- zinc-blende silver iodide: r²SCAN+rVV10, averaged at 300 K avg. mh* 0.82 mₑ